{"formula": "Sc-Ir-Ga compound ScIr2Ga4", "sg": "#166", "case": "neutral vacancy on the Ga sublattice (V_Ga) (11-fold site), 49-atom cell, chemical potentials of the pure elements", "xc": "HSE06 hybrid DFT", "remark": "doubtful: it includes the strain energy of another functional's geometry", "formation energy [eV]": 1.87}
{"formula": "Ag2CdS3SeSi", "sg": "#8", "case": "As dopant on a Se site (As_Se), 1-in-4 replacement", "xc": "DFT-LDA", "remark": "doubtful", "M_tot per cell [μB]": 0.459, "largest local magnetic moment (spin contribution) [μB]": 0.180}
{"formula": "Pb7Se2Te5", "sg": "P-1", "case": "neutral Te vacancy (site 1 of 3), 28-atom cell", "xc": "PBEsol0", "remark": "doubtful", "computed largest spacing between adjacent energy levels near the Fermi level [eV]": 0.843, "computed ε(lowest unoccupied) − ε(highest occupied) [eV]": 0.843}
{"formula": "PtV2Te6 (platinum vanadium telluride)", "sg": "#12", "case": "2D form, 1-layer slab", "xc": "PBEsol+DMFT", "long-time d-shell moment in the paramagnet (maximum over sites) [μB]": 1.326, "highest instantaneous on-site magnetic moment of the d electrons [μB]": 2.241, "quasiparticle mass enhancement": 2.633}
{"formula": "Rb2ZrCl4Br2", "sg": "C2/m", "case": "(010) surface, 10.9 Å film", "xc": "HSEsol", "valence band maximum below the vacuum level [eV]": 7.81}
{"formula": "Hf3UN4", "sg": "Pm-3m", "xc": "LDA (VWN)", "DOS near E_F (about ±0.4 eV) [states/eV per atom]": 0.543}
{"formula": "SrAgAl2Si (strontium silver aluminum silicide)", "sg": "#44", "case": "(010) face, 6.6-Å-thick slab", "xc": "r2SCAN+SOC", "DOS near E_F (about ±0.2 eV) [states/eV per atom]": 0.406}
{"formula": "Ag-Sn compound Ag3Sn", "sg": "#139", "case": "Zn dopant on an Ag site (Zn_Ag) (site 1 of 2), 1-in-24 replacement", "xc": "r2SCAN+SOC", "remark": "doubtful: it includes the strain energy of another functional's geometry", "energy of substitution [eV]": 0.29}
{"formula": "ordered CdS0.6Se0.4(010) surface", "sg": "#8", "case": "8.4-Å-thick slab", "xc": "GGA-PBEsol", "valence band maximum below the vacuum level [eV]": 5.87}
{"formula": "Sc2HfGe2 (scandium hafnium germanide)", "sg": "#127", "case": "(100) face, 3.6-Å-thick slab", "xc": "HSEsol", "DOS near E_F (about ±0.2 eV) [states/eV per atom]": 0.772}
{"formula": "Sr-Au-Ag compound SrAuAg", "sg": "#62", "case": "Ba dopant on a Sr site (Ba_Sr), 1-in-8 replacement", "xc": "HISS", "DOS near E_F (about ±0.4 eV) [states/eV per atom]": 0.288}
{"formula": "Ti-Ta-Al compound Ti2TaAl9", "sg": "#69", "case": "neutral vacancy on the Al sublattice (V_Al) (site 2 of 4), 36 atoms per supercell", "xc": "OFR2", "DOS near E_F (about ±0.4 eV) [states/eV per atom]": 0.449}